Formula, Space group, Case, Functional, Mean atomic volume [Å³/atom]
CePt2Zn3, "P6/mmm, #191", -, MACE-MPA-0 (machine-learned potential), 17.8
Hf4B2GeZn, "P-6m2, #187", -, mBEEF, 16.8
Ti3Nb3Ge4, "Amm2, #38", -1% biaxial strain in the (001) plane, r2SCAN, 16.1
Zr3Cr2C2N3, "I4mm, #107", -, PBEsol, 11.0
PbSiGe2, Amm2, +1.6% uniaxial strain along [100], PBEsol, 26.2
Cd3CaO4, "Cmmm, #65", +1% biaxial strain in the (001) plane, PBEsol, 13.3
GeBi2Sb2Te7, "P-3m1, #164", -, rVV10, 33.9
C6Cl4S4, "P2_1/c, #14", -1.2% uniaxial strain along [001], rVV10, 19.5
Co2Pt2NiAl, "C2/m, #12", -3% uniaxial strain along [001], PET-OMat-S (machine-learned potential), 12.8
ScTiAg4, "P4/mmm, #123", -, PBEsol, 17.2
TaMoIr2Co4, "Cmmm, #65", +1.5% uniaxial strain along [001], PBEsol, 12.5
NpCuSbO, "P4/nmm, #129", -, PBEsol, 17.1
CsGeO6Cl, "P312, #149", -, HSE06, 14.6
PbCd2SeTe2, "P3m1, #156", -, r2SCAN+SOC, 36.5
NaNbWO6, "P-42_1m, #113", +1% biaxial strain in the (001) plane, r2SCAN, 12.6
Ni3AuSn2Sb, "Cm, #8", +3% biaxial strain in the (001) plane, MACE-MPA-0 (machine-learned potential), 18.3